r2SCAN predicts that IrMnSi in P-62m has a formation enthalpy of -0.68 eV/atom.

r2SCAN+rVV10 predicts that O7Ta2Zr in Pnna has a mean atomic volume of 12.2 Å³ per atom.

r2SCAN gives CsAg in Pm-3m a density ρ of 4.58 g/cm³, an E_coh of 1.67 eV/atom and a DOS(EF) of 0.025 per eV per atom.

r2SCAN gives HfTa2W4 in R3 a calculated E_gap of 0.00 eV.

r2SCAN predicts that the (02-21) surface plane of Al3Ca2Mn in R-3m has an electron work function of 3.32 eV.

the learned potential PET-OMATPES, at its own relaxed structure and not DFT's predicts that CaMnO4Se in P2_1/c has an equilibrium volume predicted by a machine-learned interatomic potential of 14.80 Å³ per atom, a MLFF-predicted E_form after MLFF relaxation of -1.860 eV/atom and a MLIP energy above competing phases (MLIP-relaxed structures) of 243 meV/atom.

r2SCAN predicts that GdIrO3 in P2_1/c has a density ρ of 10.13 g/cm³, an energy relative to competing phases of 84 meV/atom, an E_coh of 6.16 eV/atom and a DOS(EF) of 0.27 per eV per atom.

r2SCAN predicts that ordered Na0.5Li0.5O in Cmme has a formation enthalpy of -1.27 eV/atom.

HSE06 predicts that ClPSi3 in Pmn2_1 has a calculated smallest valence-to-conduction band separation at the same k-point of 1.63 eV.

r2SCAN predicts that Hf3N5Ti in P-1 has a calculated E_gap of 0.00 eV.

HSE06 predicts that Ba4Cr2K2O24Ru4Sr2TiZr in C2/m has a calculated smallest valence-to-conduction band separation at the same k-point of 2.02 eV.

r2SCAN gives Ge3Pd2V in Pnma (no spin) a density ρ of 8.52 g/cm³, an E_coh of 4.39 eV/atom and a DOS(EF) of 0.253 per eV per atom.

r2SCAN+rVV10 predicts that As4Rh in P1 has a magnetic moment per atom of 0.00 μB per atom.

diffusion Monte Carlo on cohesion (with LDA's fixed nodes) gives KAlSiSe4 in I222 a DMC cohesive energy of 3.88 eV/atom.

r2SCAN gives N2S3Sr2Zr2 in C2/m a mean atomic volume of 21.5 Å³ per atom.

r2SCAN+U predicts that FeScTaO5 in Cc has a mean atomic volume of 11.4 Å³ per atom.